With HSE06, we obtain for AgCuZn4 (C2/m, no. 12) (under biaxial strain of -1.5% in the (100) plane) (remark: doubtful: it relaxed to a cell whose proportions differ from the given one's by over 8%) a computed band gap of 0.00 eV.
Calculations on Ag2HfSe3 (C2/m, no. 12) (2 GPa) with HSE06 yield a computed band gap of 1.45 eV.
With DD-PBE0, we obtain for Ca2PtO4 (Cmmm, no. 65) (12 GPa) a computed band gap of 3.70 eV.
Calculations on ω-Ti (uniaxial [0001] strain of +1%) with TPSS yield a computed band gap of 0.00 eV. As measured, unstrained Ti (P63/mmc) has a band gap of 0 eV (a metal, no gap).
Calculations on LaScNb2Si2 (Ima2, no. 46) (constrained to the LuScNb2Si2 lattice) with HSE06 yield a computed band gap of 0.00 eV.
Calculations on BaCaCdSb2 (Cmc21) (+3% uniaxial strain along [100]) with HSE06 yield a computed band gap of 0.52 eV.
With TASK, we obtain for ZrSi5Ge6 (P3m1, no. 156) (remark: doubtful: so small a gap may close between the k-points) a computed band gap of 0.07 eV.
With PBEsol, we obtain for IrCo5 (C2/m, no. 12) a computed band gap of 0.00 eV.
Calculations on Al6N5P (R3, no. 146) with rSCAN yield a computed band gap of 3.27 eV.
With AM05, we obtain for Pt7Ge (Fm-3m) (+2% uniaxial strain along [110]) a computed band gap of 0.00 eV.
With HSE06, we obtain for CsHfBr3 (P6_3/mmc, no. 194) a computed band gap of 0.00 eV.
With rMS-RPBEl, we obtain for Rb2NaCoH6 (P-3m1, no. 164) a computed band gap of 2.64 eV.
With HSE06, we obtain for PbMgF4 (Cmcm) (on the lattice of BaMgF4) a computed band gap of 6.64 eV.
Calculations on C18H4Cl4N4S4 (P-1) with rVV10 (remark: doubtful: the cell isn't fully relaxed) yield a computed band gap of 1.14 eV.
Calculations on Hf6SnBi2 (P-62m, no. 189) (P-62m chemical order, 42% hetero-pairs) with HSE06 yield a computed band gap of 0.00 eV.
Calculations on Sc2In2P3F3 (C2, no. 5) (uniaxial [010] strain of +1.5%) with evGW0@r²SCAN yield a computed band gap of 1.54 eV.
With r2SCAN, we obtain for Fr3HBr2 (P-3m1, no. 164) (constrained to the Fr3HCl2 lattice) a computed band gap of 3.12 eV.
Calculations on Cs2PbF2I4 (I4/mmm) with HSE06 yield a computed band gap of 1.30 eV.
With LDA, we obtain for W2TiS6 (P-6m2) a computed band gap of 0.00 eV.
Calculations on Sr2La2NiW2O12 (R-3m, no. 166) with r2SCAN yield a computed band gap of 2.53 eV.
With HSE06, we obtain for MgLuCu2 (Fm-3m) a computed band gap of 0.00 eV.
With LDA, we obtain for Ge2Al2S5 (P-3m1) a computed band gap of 0.00 eV.
With HSE06, we obtain for PdPtAuZn (I4/mmm, no. 139) a computed band gap of 0.00 eV.
Calculations on C7H7ClN2O (P-1, no. 2) with r²SCAN+D3(BJ) yield a computed band gap of 2.97 eV.